Q: What does r²SCAN+rVV10 give for (Y,Gd):HfO2, tetragonal P42/nmc, 6.25% Y plus 6.25% Gd cation-site substitution with compensating vacancies on 3.12% of O sites (stress-free, one quasi-random Hf28Y2Gd2O62 cell) (remark: the tetragonal cell is distorted, and is tetragonal only on average)?
A: The mean O bond length is 2.153 angstrom.